{"compound": "(10-10)-oriented GaN functionalized with a single NH2 at every surface Ga site and a single H at every surface N site", "system": "reaction N-H* + GaCl3 → N-GaCl2* + HCl (first ligand exchange), cell area 0.99 nm²", "method": "transition-state theory on HSE06-D3(BJ)//r2SCAN+rVV10", "remark": "r2SCAN+rVV10 missed its lab check on barriers; the products lie above the transition state", "log10 of the rate constant (s⁻¹) for reaction from the adsorbed state at 100 °C": 2.2, "log10 of the rate constant (s⁻¹) for reaction from the adsorbed state at 200 °C": 4.3, "log10 of the rate constant (s⁻¹) for reaction from the adsorbed state at 300 °C": 5.7, "log10 of the rate constant (s⁻¹) for reaction from the adsorbed state at 400 °C": 6.6}
{"compound": "4H-SiC(0001), with one H on each top Si atom", "system": "etch step (*C)2Si(OH)2 + H2O(g) + H2O(g) → (*C)Si(OH)3 + *CH + H2O(g) (H2O breaking the Si-C back bond, with a second H2O as the proton's relay; once the site has reacted with 1 H2O), 0.98 nm² cell", "method": "transition-state theory on RPBE//r2SCAN+rVV10", "remark": "r2SCAN+rVV10 missed its lab check on barriers; a higher saddle may lie on the way; on the hexagonally stacked one of this polytype's two terraces", "log10 of the rate constant in s⁻¹ for reaction from the adsorbed state at 25 °C": -42.3, "log10 of the rate constant in s⁻¹ for reaction from the adsorbed state at 250 °C": -19.7, "log10 of the rate constant in s⁻¹ for reaction from the adsorbed state at 600 °C": -7.8}